Computed values

The (0001) surface of InGaO3 (space group R-3) (19.1 Å film) was studied in MACE-MPA-0 (machine-learned potential), where its surface energy γ equals 1.19 J/m2. Within DFT-LDA, the (10-10) surface of ZrSiC2 (space group P63mc) (8.5 Å film) (remark: doubtful: it includes the strain energy of another functional's geometry) is found to have a surface energy γ of 1.47 J/m2. WGeSi(010) surface (space group Cmcm) (4.0 Å thick layer) was studied in MACE-MPA-0 (machine-learned potential) (remark: doubtful), where its surface energy γ equals 1.64 J/m2. Within DFT (PBEsol), B2 AgCd(110) surface (9.4 Å thick layer) is found to have a surface energy γ of 0.86 J/m2. Au<sub>3</sub>In<sub>2</sub>Sb(010) surface (space group C2/m) (10.5 Å thick layer) was studied in DFT (PBE) (remark: doubtful: it includes the strain energy of another functional's geometry), where its surface energy γ equals 0.35 J/m2. Measurements on SiO2 (amorphous) find a mean surface energy of 0.259 J/m² (296 K, surface enthalpy, dried precipitated silica gel, heat of solution calorimetry). α-cristobalite silica(100) surface (7.5 Å thick layer) was studied in non-SCC DFTB (tight binding), where its surface energy γ equals 0.56 J/m2. As measured, Nb (Im-3m) has a mean surface energy of 2.1 J/m² (high temperature, printed temperature unit doubtful). body-centered cubic niobium(110) surface (7.0 Å thick layer) was studied in SevenNet-0 (machine-learned potential), where its surface energy γ equals 2.47 J/m2. MoGeSi(001) surface (space group Cmcm) (11.6 Å thick layer) was studied in DFT (PBE), where its surface energy γ equals 1.87 J/m2.